Compound; Symmetry; Case; Theory; Result
CaInAlF6; P312, trigonal; -; r2SCAN meta-GGA; "hole conductivity effective mass (directional harmonic mean) 1.759 m0; Hill shear modulus 9.05 GPa; Hill-averaged Young's modulus 25.09 GPa; elastic constant C11 73.96 GPa; elastic constant C12 58.35 GPa"
Mo2InGaO8; Imm2, orthorhombic; at 5 GPa; LAK; magnetic moment 0.17 μ_B/atom
Hg2Zn2S3Se; R3m; on the lattice of Cd2Zn2S3Se; MS1; computed band-gap energy 0.51 eV
WMo3S6Se2; Imm2, orthorhombic; +5.4% shear deformation between [001] and [100]; r2SCAN+D3(BJ); "average nearest-neighbor distance ⟨d_NN⟩ 2.404 Å; shortest S–neighbor distance in the first coordination shell 2.382 Å; longest center-to-vertex distance in the S coordination polyhedron 2.432 Å"